Computed values

With RPBE on rescaled r2SCAN geometries, we obtain for B_{i} diffusion in Ru-Al compound Ru2Al3 (I4/mmm) (remark: not checked against measurements) a migration barrier for diffusion within the (001) plane (without zero-point energy) of 1.70 eV and a migration barrier for diffusion within the (001) plane (with zero-point energy from r2SCAN) of 1.66 eV.
Calculations on C migration by the interstitial mechanism in Nb2N (P-31m) (at rest C takes a site of N and pushes that atom out) with r2SCAN+rVV10 on rescaled r2SCAN geometries (remark: not checked against measurements; the lowest interstitial has a host atom off its site, which may take a high barrier to reach; in the undisturbed crystal it would dissolve less, bind to vacancies more strongly and perhaps move faster; reaching this path from the most stable site may cost more) yield a migration barrier for diffusion within the (001) plane (without zero-point energy) of 3.11 eV and a migration barrier for diffusion within the (001) plane (with zero-point energy from r2SCAN) of 3.08 eV.
Calculations on S_{i} diffusion in Nb-Al compound NbAl3 (I4/mmm) with r2SCAN+rVV10 on rescaled r2SCAN geometries (remark: not checked against measurements; reaching this path from the most stable site may cost more) yield a migration barrier for diffusion within the (001) plane (without zero-point energy) of 1.03 eV and a migration barrier for diffusion within the (001) plane (with zero-point energy from r2SCAN) of 1.00 eV.
With RPBE, we obtain for P migration by the interstitial mechanism in Co (P63/mmc) (ferromagnetic) (remark: not checked against measurements) a migration barrier for diffusion within the (001) plane (without zero-point energy) of 0.34 eV and a migration barrier for diffusion within the (001) plane (with zero-point energy) of 0.32 eV.